First-principles data

Task: estimate the harmonic transition-state theory on RPBE//rev-vdW-DF2 result for the reaction MoO2F2* → MoO2F* + F* on Mo(110) precovered with 14.3 Al per nm² (1.12 nm² cell) (remark: may be too fast, as any rise to the separated fragments isn't counted).
Answer: log10 of the reaction probability per collision from the gas (300 °C) 0.0

Task: estimate the harmonic transition-state theory on RPBE//rev-vdW-DF2 result for the reaction Ir(cod)(Cp)* → Ir(cyclo[CCH2CH2CHCHCH2CH2CH])(Cp)* + H* on Ir(211) precovered with 1.6 (Cp) per nm² (1.82 nm² cell, cod: 1,5-cyclooctadiene) (remark: the barrier may be far too high, as the path may not begin at the reactant's lowest pose; any barrier to entering the layer is left out; may be too fast, as any rise to the separated fragments isn't counted).
Answer: log10 of the reaction probability per collision from the gas (300 °C, if the layer doesn't block it) -14.7

Task: estimate the harmonic transition-state theory on RPBE//rev-vdW-DF2 result for the elementary step HCOOH* ⟶ CHOH* + O* on a Ru(0001) surface precovered with 2,4-dimethylpentadienyl (C7H11) at 1.3 nm⁻² (1.59 nm² cell, dmpd: 2,4-dimethylpentadienyl) (remark: any barrier to entering the layer is left out).
Answer: log10 of the reaction probability per collision from the gas (300 °C, if the layer doesn't block it) -11.4

Task: estimate the harmonic transition-state theory on RPBE//rev-vdW-DF2 result for the reaction Rh(acac)(cod)* → Rh(cod)* + acac* on Rh(111) precovered with 5.7 CO per nm² (1.57 nm² cell, acac: acetylacetonate, cod: 1,5-cyclooctadiene) (remark: DFT didn't follow the whole path; may be too fast, as any rise to the separated fragments isn't counted).
Answer: log10 of the reaction probability per collision from the gas (300 °C, if the layer doesn't block it) -18.2

Task: estimate the harmonic transition-state theory on RPBE//rev-vdW-DF2 result for the reaction Co(CH2CHCH2)(CO)3* → Co(CH2CHCH2)(CO)2* + CO* on Si-terminated CoSi2(111) precovered with 6.1 I per nm² (1.49 nm² cell) (remark: the barrier may be far too high, as the path may not begin at the reactant's lowest pose; the layer rearranges into a higher form than its reference, and a lower one may exist; the search may have missed a lower arrangement of the layer; no saddle was found on the path; may be too fast, as any rise to the separated fragments isn't counted).
Answer: log10 of the reaction probability per collision from the gas (300 °C, if the layer doesn't block it) -23.5